Simulation summary

CsKLiBi (space group R3m) | PET-OMat-S (machine-learned potential) | isotropic shear modulus μ (Hill approximation): 4.65 GPa | Hill Young's modulus EH: 11.37 GPa | elastic stiffness coefficient c11: 22.94 GPa | elastic stiffness coefficient c12: 4.98 GPa | elastic stiffness coefficient c13: 2.95 GPa | elastic stiffness coefficient c33: 6.19 GPa
ScFeO3 (space group Amm2, orthorhombic) | GGA-PBEsol (remark: not the ground state) | volume per atom: 12.3 Å3/atom
La2NiZn (space group Amm2, orthorhombic) | HSE06 hybrid DFT (remark: without LO-TO splitting) | top zone-centre optical mode: 180 cm^-1
Na2YBiTe3Se (space group Pm), -1% biaxial strain in the (010) plane | r2SCAN meta-GGA | elastic strain energy: 1.280 meV per atom | mean biaxial stress (tension positive): -0.675 GPa
IrSnTe4 (space group C2/m, monoclinic), uniaxial strain ε = +4.5% along [001] | GGA-PBEsol | volume per atom: 27.5 Å3/atom
WSi (space group P4/nmm), +2% uniaxial strain along [100] | r2SCAN meta-GGA (remark: without LO-TO splitting) | top zone-centre optical mode: 387 cm^-1
In3AlAs4 (space group R3m, rhombohedral) | r2SCAN meta-GGA | lowest optical-branch frequency at the BZ center (negative for an imaginary mode): 38.33 cm^-1
PbMg4Se5 (space group Imm2, orthorhombic), in the PbCd4Se5 lattice | revM06 | calculated min. direct gap: 3.861 eV